Simulation summary

r2SCAN run on crystalline Ta3W/amorphous ZrO2 interface, interfacial oxygen 2 nm⁻² (remark: a learned potential made the glass) finished: separated-electrode WF = 4.120 eV, W_sep (unrelaxed) = 3.435 J/m^2